Ga2Au2CaSr in P-3m1, -1.5% uniaxial strain along [1-100] | HSE06 | density of states N(E) averaged over approximately EF ± 0.2 eV: 0.444 states/eV per atom | ΔE vs. the undeformed cell: 1.326 meV/atom | σ (uniaxial, tension positive): -1.331 GPa
GaAlK2S4 in C2 | r2SCAN | density ρ: 2.332 g/cm3 | average nearest-neighbor distance: 2.504 angstrom | cell parameter a: 7.961 angstrom | length of lattice vector b: 10.64 angstrom | cell length c: 5.891 angstrom | β (conventional cell): 120.1 °
AlIn2Y2N5 in R-3m | r2SCAN | lowest ω_opt(Γ) (< 0 if imaginary): 77.65 cm^-1 | one-third of the trace of the high-frequency dielectric tensor: 7.791 | long-wavelength refractive index n∞ averaged over polarisation directions: 2.791 | birefringence Δn (ne − no): -0.053
rock-salt chromium monocarbide, -0.8% biaxial strain in the (110) plane | PET-OMat-S (machine-learned potential) | ΔE vs. the undeformed cell: 1.886 meV/atom | average in-plane stress (tensile positive): -4.595 GPa
NbSc2LiO6 in R3 | PBEsol | density ρ: 4.168 g/cm3 | average nearest-neighbor distance: 1.989 angstrom | cell parameter a: 5.261 angstrom | cell length c: 14.25 angstrom | average nearest-neighbor distance at the 3-coordinate Sc site: 2.066 angstrom
Zr3Zn in P6_3/mmc, on the lattice of MgZr3 | LDA (remark: doubtful: the average over energy may be far from the value at the Fermi level itself, and can even change the other way) | density of states N(E) averaged over approximately EF ± 0.2 eV: 1.355 states/eV per atom
3R-silver indium oxide, -2% uniaxial strain along [11-20] | rSCAN | ΔE vs. the undeformed cell: 2.905 meV/atom | σ (uniaxial, tension positive): -2.970 GPa
In2ZnGeO6 in P-3m1 | r²SCAN+D3(BJ) | cell volume per atom: 12.4 Å³/atom
Ca2ScRuO6 in Fm-3m | HSEsol (remark: not the ground state) | cell volume per atom: 11.9 Å³/atom
Cd4BeS5 in I-4, at 0.5 GPa | HSE06 | computed energy band gap: 2.62 eV
TaMoGe2Si2 in C2/m | AM05 | density of states N(E) averaged over approximately EF ± 0.2 eV: 0.283 states/eV per atom
AgPtY2 in Fm-3m | optPBE-vdW | cell volume per atom: 22.6 Å³/atom
ordered Sn0.5Ge0.5O2 in I-4m2 | PET-OMAD-S (machine-learned potential) | cell volume per atom: 12.1 Å³/atom
Sn8SSe6Te in Cmmm | PBEsol | cell volume per atom: 26.5 Å³/atom
AlGeO3 in P-31m, at 2.5 GPa | optPBE-vdW | cell volume per atom: 11.8 Å³/atom
ordered Sc0.6Al0.4N in R-3m, +2% biaxial strain in the (0001) plane | GW (G0W0 from r²SCAN) | computed energy band gap: 1.66 eV
MnGe4 in Im-3m | MVS | magnetization M: 0.76 μB per atom
CaWSeO3 in P1 | PBEsol | one-third of the trace of the high-frequency dielectric tensor: 5.500 | long-wavelength refractive index n∞ averaged over polarisation directions: 2.345
In2NiPd in Fm-3m | r2SCAN | lowest ω_opt(Γ) (< 0 if imaginary): 96.97 cm^-1
CrVMoNbC2 in P4mm | HSEsol | lowest ω_opt(Γ) (< 0 if imaginary): 171.6 cm^-1
RhGaF6 in R-3 | rev-vdW-DF2 (remark: doubtful) | orientationally averaged effective hole mass (harmonic average): 6.292 m_e
YAl2CNO in R-3m | rSCAN | electron band mass: 0.38 m_e
AgAlGeSe4 in I-4 | WC | cell volume per atom: 24.8 Å³/atom
Ag2MgGeS4 in I-4 | PBEsol (remark: without LO-TO splitting) | maximum zone-center phonon frequency (no LO-TO splitting): 368 cm^-1